Calculated properties

- O-site vacancy in 5:1 In:La amorphous oxide (cation atomic ratio), sample of 12 electron-trapping sites, Fermi energy at the conduction band edge: DD-PBE0 (remark: a learned potential made the glass; not checked against measurements) site fraction with stable q = 0 58 %, site fraction with stable q = +2 42 %